First-principles data

LAK predicts that a neutral Tl vacancy in Pt5TlAs (P4/mmm) (28-atom cell) has a mean density of states in a window of roughly ±0.4 eV centred on E_F of 0.454 states/eV per atom.
PBEsol predicts that C4Nb7Ta (Cm) (close pair) has a mean density of states in a window of roughly ±0.4 eV centred on E_F of 0.460 states/eV per atom.
optB88-vdW gives As2Ge2HfZr (P4mm) a mean density of states in a window of roughly ±0.4 eV centred on E_F of 0.345 states/eV per atom.
HSE06 gives Pb substituting for As in La2Ir4AsP3 (P-4m2) (1 in 4) a mean density of states in a window of roughly ±0.4 eV centred on E_F of 0.326 states/eV per atom.
LDA predicts that the point defect V(La)[0] in CuLaMg4 (P-62m) (54-atom cell) has a mean density of states in a window of roughly ±0.4 eV centred on E_F of 0.613 states/eV per atom.
BEEF-vdW gives the point defect Au(Ni) in Ag3Cu2NiSn2 (P-4m2) (1 in 4) a mean density of states in a window of roughly ±0.4 eV centred on E_F of 0.335 states/eV per atom.
r2SCAN+SOC gives a neutral As vacancy (site 1 of 2) in La5YAs6 (C2/m) (36-atom cell) a mean density of states in a window of roughly ±0.4 eV centred on E_F of 0.247 states/eV per atom.
r2SCAN+SOC predicts that CoSiTa (Pnma) has a mean density of states in a window of roughly ±0.4 eV centred on E_F of 0.394 states/eV per atom.
MS-B86bl gives Ca4SnZn3 (R-3m) a mean density of states in a window of roughly ±0.4 eV centred on E_F of 0.581 states/eV per atom.
r2SCAN+SOC predicts that the point defect V(C)[0] (site 2 of 3) in C3Nb3Ti (R3m) (28-atom cell) has a mean density of states in a window of roughly ±0.4 eV centred on E_F of 0.451 states/eV per atom.
LDA predicts that Co2GaGe (Fm-3m) has a mean density of states in a window of roughly ±0.4 eV centred on E_F of 0.645 states/eV per atom, a spin polarisation of the electronic states near the Fermi level of -0.93 % and a largest local spin magnetic moment μ_spin of 0.524 μ_B.
HSE06 gives a neutral Si vacancy (next to 4 Ge) in SnSi4CGe4 (I-4m2) (50-atom cell) a mean density of states in a window of roughly ±0.4 eV centred on E_F of 0.095 states/eV per atom.